First-principles data

Within r²SCAN+SOC, electron transport in Bi₂GeSe₄ (space group R3̄m, rhombohedral) (remark: The undoped crystal's own electrons and holes change the coefficient by 10 μV/K or more up to 10¹⁹ per cm³ at 600 K and up to 10¹⁹ at 900 K, and the second set's often at heavier doping and lower temperature too. Those values, of which some even have their sign reversed, hang on the gap, and on giving electrons and holes the same relaxation time. r2SCAN usually makes a gap too narrow. HSE06 gives these bands a gap of 0.33 eV) is found to have a (S²σ/τ)_max at T = 300 K of 1.9 ×10¹⁰ W/(m K² s), a (S²σ/τ)_max at T = 600 K of 13 ×10¹⁰ W/(m K² s) and a (S²σ/τ)_max at T = 900 K of 35 ×10¹⁰ W/(m K² s).
The Sn(3d) photoemission peak of MnSn₂ (space group I4/mcm, tetragonal) (reference: white tin, in space group 141) was studied in r2SCAN meta-GGA, where its XPS binding energy referenced to EF equals 484.90 eV, its core-level shift (CLS) equals 0.00 eV, its initial-state contribution to the core-level shift equals -0.12 eV and its screening contribution to ΔEB equals 0.12 eV.
BeCdSi₂P₄ (space group I4̄, tetragonal) was studied in r²SCAN+SOC, where its intrinsic conductivity normalised by the relaxation time τ at 900 K equals 0.00062 ×10¹⁸ per Ω m s.
Sm₂Tc₂O₇ (space group Fd3̄m, cubic) was studied in r2SCAN meta-GGA, where its first-neighbor distance r(Tc–O) equals 2.02 Å and its first-neighbor distance r(Sm–O) equals 2.24 Å.
B4C (space group Cm) was studied in r2SCAN meta-GGA, where its bandgap temperature coefficient dE_g/dT at 300 K equals -0.21 meV/K, its zero-point motion correction to the bandgap equals -204 meV, its band gap renormalization at 300 K equals -228 meV, its temperature-induced bandgap shift from 0 K to 300 K equals -24 meV and its Tr(ε∞)/3 equals 6.80.
Within r²SCAN+U, FeHfSbO₆ (space group P4₂nm, tetragonal) (remark: without LO-TO splitting) is found to have a highest optical phonon frequency at Γ of 796 1/cm.
double perovskite La₂MnTiO₆ was studied in r²SCAN+U, where its rms atomic displacement of lanthanum per Cartesian direction at 0 K equals 0.034 Å, its rms atomic displacement of manganese per Cartesian direction at 0 K equals 0.041 Å, its rms atomic displacement of titanium per Cartesian direction at 0 K equals 0.038 Å and its rms atomic displacement of oxygen per Cartesian direction at 0 K equals 0.059 Å.
Within r²SCAN+SOC, holes in NbSbF10 (space group P-1) (remark: The holes are so heavy that they may hop rather than move in bands, which the calculation assumes) is found to have a Seebeck coefficient (1e+18 cm⁻³ doping, 600 K) of 848 uV/K, a Seebeck coefficient (1e+19 cm⁻³ doping, 600 K) of 649 uV/K, a Seebeck coefficient (1e+20 cm⁻³ doping, 600 K) of 451 uV/K and a Seebeck coefficient (1e+21 cm⁻³ doping, 600 K) of 254 uV/K.
BaGeTeO₆ (space group P312, trigonal) was studied in r2SCAN meta-GGA, where its rms atomic displacement of barium per Cartesian direction at 0 K equals 0.038 Å, its rms atomic displacement of germanium per Cartesian direction at 0 K equals 0.035 Å, its rms atomic displacement of tellurium per Cartesian direction at 0 K equals 0.030 Å and its rms atomic displacement of oxygen per Cartesian direction at 0 K equals 0.055 Å.
Electrons in Ca6Ge2NF (space group Fm-3m) was studied in HSE06+SOC, where its (S²σ/τ)_max at T = 300 K equals 4.9 ×10¹⁰ W/(m K² s), its (S²σ/τ)_max at T = 600 K equals 13 ×10¹⁰ W/(m K² s) and its (S²σ/τ)_max at T = 900 K equals 24 ×10¹⁰ W/(m K² s).
Mg₂PSe (space group R3m, rhombohedral) was studied in r2SCAN meta-GGA, where its cV(298 K) equals 0.576 J/(g K).
Within r2SCAN meta-GGA, TbPS (space group Pnma) (at 300 K) is found to have a phonon thermal conductivity in the a direction inside one 100 nm grain of 4.9 W/(m·K), a b-axis lattice thermal conductivity of a single 100 nm grain of 6.2 W/(m·K) and a lattice thermal conductivity along the c axis within a single 100 nm grain of 2.0 W/(m·K).
HfAuGa (space group P6̄m2, hexagonal) was studied in r2SCAN meta-GGA, where its first-neighbor distance r(Au–Ga) equals 2.55 Å, its first-neighbor distance r(Hf–Ga) equals 2.86 Å and its first-neighbor distance r(Hf–Au) equals 2.87 Å.
Within r2SCAN meta-GGA, B19 WIr is found to have a first moment of the normalized tungsten partial phonon density of states of 146 1/cm and a first moment of the normalized iridium partial phonon density of states of 151 1/cm.
CaSb2F12 (space group P-1) was studied in r²SCAN+rVV10 and r²SCAN, where its Froehlich coupling parameter of the electron polaron equals 4.97, its Eb (electron polaron) equals 215 meV, its m*_pol (electron) equals 3.3 m₀ and its effective longitudinal optical phonon frequency equals 40 meV.
CuSCN (space group P63mc) was studied in r2SCAN meta-GGA (remark: signs depend on the cell's orientation), where its piezoelectric strain tensor component d15 equals 2.9 pC/N, its piezoelectric strain tensor component d31 equals -0.4 pC/N and its piezoelectric strain tensor component d33 equals -0.2 pC/N.